Computed values

r2SCAN predicts that BaZnO2 (barium zincate) in P3121 has a hydrogenic donor binding energy of 40.75 meV, a donor Bohr radius of 13.0 Å and a static dielectric constant for point-charge screening of 13.6.